First-principles data

r2SCAN+rVV10 run on AsS2 [P21] finished: C44 = 11.8 GPa, C55 = 17.8 GPa, C66 = 7.1 GPa, C15 = -4.0 GPa, C25 = -1.1 GPa, C35 = 7.2 GPa
r2SCAN+U run on Co3TeO6 [R3] finished: C11 = 289 GPa, C12 = 151 GPa, C13 = 107 GPa, C33 = 239 GPa, C44 = 53.3 GPa, C14 = 12.1 GPa
r2SCAN+rVV10 run on NbV2S6 [C2/m] finished: C46 = 25.9 GPa
r²SCAN run on Nb5Pt3O [P63/mcm] finished: C11 = 345 GPa, C12 = 235 GPa, C13 = 168 GPa, C33 = 395 GPa, C44 = 72.6 GPa
r²SCAN run on Ho3SbO3 [C2/m] finished: C46 = 1.8 GPa
r²SCAN run on Ca2Ir2Si2C [C2/m] finished: C46 = 0.2 GPa
r²SCAN run on BaAuInGa2 [Imm2] finished: C11 = 99.3 GPa, C12 = 30.3 GPa, C13 = 44.0 GPa, C22 = 85.3 GPa, C23 = 53.1 GPa, C33 = 92.8 GPa
r2SCAN+rVV10 run on C20H14N2 [P-1] finished: C45 = 3.5 GPa, C46 = 8.2 GPa, C56 = 8.4 GPa
r²SCAN run on Zr2Pd3In [P-3m1] finished: C11 = 206 GPa, C12 = 122 GPa, C13 = 103 GPa, C33 = 194 GPa, C44 = 27.2 GPa, C14 = 8.1 GPa
r²SCAN run on Mg6AuGa [I4/mmm] finished: C11 = 88.0 GPa, C12 = 25.1 GPa, C13 = 46.7 GPa, C33 = 50.8 GPa, C44 = 43.6 GPa, C66 = 4.3 GPa
r2SCAN+rVV10 run on Ba3Mg2As4 [C2/m] finished: C11 = 93.9 GPa, C12 = 23.0 GPa, C13 = 19.1 GPa, C22 = 82.0 GPa, C23 = 32.9 GPa, C33 = 75.0 GPa
r²SCAN run on MgZrBi [P4/nmm] finished: C11 = 106 GPa, C12 = 50.5 GPa, C13 = 37.4 GPa, C33 = 138 GPa, C44 = 32.1 GPa, C66 = 54.2 GPa